Simulation summary

DFT-r2SCAN run on a-InGaO (In:Ga = 3:1), In atom (bonded to 6 O; 3.63 Å from the defect) at an O vacancy holding one H (charge +1; as H on metal; the missing O was bonded to 2 In and 2 Ga; nearest metals Ga at 2.0 Å, In at 2.1 Å, Ga at 2.3 Å, In at 2.7 Å and Ga at 3.3 Å) (remark: such values missed their lab check, which had only other elements; a learned potential made the glass) finished: indium-115 quadrupolar coupling C_Q = -97 MHz, asymmetry parameter of the nuclear quadrupole interaction = 0.69
HSE06 on r²SCAN geometries run on a-InZnO (In:Zn = 1:2), In atom (bonded to 5 O; 3.06 Å from the defect) at interstitial H (charge -1; as H on metal; nearest metals In at 1.9 Å, In at 1.9 Å, In at 3.1 Å, Zn at 3.1 Å and Zn at 3.2 Å) (remark: such values missed their lab check, which had only other elements; a learned potential made the glass; usually not the lowest form at this charge) finished: indium-115 quadrupolar coupling C_Q = -308 MHz
HSE06 on r²SCAN geometries run on a-In2O3, In atom (bonded to 5 O at 2.09 to 2.22 Å), sample 2, generated by quenching, no defect introduced (remark: such values missed their lab check, which had only other elements; a learned potential made the glass) finished: indium-115 quadrupolar coupling C_Q = 233 MHz
HSE06 on r²SCAN geometries run on amorphous In-Ga-Zn oxide (In:Ga:Zn = 2:1:1), In atom (bonded to 6 O; to 5 O without the defect; 2.87 Å from the defect) at interstitial H (charge -1; as a hydroxyl; nearest metals In at 2.7 Å, In at 2.8 Å, In at 2.9 Å, Ga at 2.9 Å and Ga at 2.9 Å) (remark: such values missed their lab check, which had only other elements; a learned potential made the glass; metals trap two of the electrons, and in HSE06 such forms are almost never as stable as charge +1; includes a lasting rearrangement of the glass; the sign means little, as η is near 1) finished: indium-115 quadrupolar coupling C_Q = -260 MHz
DFT-r2SCAN run on amorphous InGaZnO4 cooled from the melt at 3 K/ps, In atom (bonded to 6 O; to 5 O without the defect; 2.55 Å from the defect) at interstitial H (charge -1; as a hydroxyl; nearest metals Zn at 2.3 Å, Zn at 2.5 Å, In at 2.6 Å, In at 2.6 Å and Ga at 3.0 Å) (remark: such values missed their lab check, which had only other elements; a learned potential made the glass; it may ionize in a larger cell; metals trap two of the electrons, and in HSE06 such forms are almost never as stable as charge +1) finished: indium-115 quadrupolar coupling C_Q = -178 MHz, asymmetry parameter of the nuclear quadrupole interaction = 0.54
r²SCAN with semicore states run on amorphous indium gallium zinc oxide with an atomic ratio of In:Ga:Zn = 2:1:3, In atom (bonded to 5 O at 2.07 to 2.23 Å), sample 2, generated by quenching, no defect introduced (remark: such values missed their lab check, which had only other elements; a learned potential made the glass) finished: indium-115 quadrupolar coupling C_Q = 401 MHz
LAK on r²SCAN geometries run on amorphous indium gallium zinc oxide with an atomic ratio of In:Ga:Zn = 2:2:1, In atom (bonded to 6 O at 2.07 to 2.31 Å), sample 2, generated by quenching, no defect introduced (remark: such values missed their lab check, which had only other elements; a learned potential made the glass) finished: indium-115 quadrupolar coupling C_Q = 152 MHz
LAK on r²SCAN geometries run on a-InGaO (In:Ga = 1:5), In atom (bonded to 6 O; 3.87 Å from the defect) at an O vacancy holding one H (charge +1; as H on metal; the missing O was bonded to 1 In and 3 Ga; nearest metals Ga at 2.0 Å, In at 2.3 Å, Ga at 2.4 Å, Ga at 2.9 Å and In at 3.6 Å) (remark: such values missed their lab check, which had only other elements; a learned potential made the glass) finished: indium-115 quadrupolar coupling C_Q = -181 MHz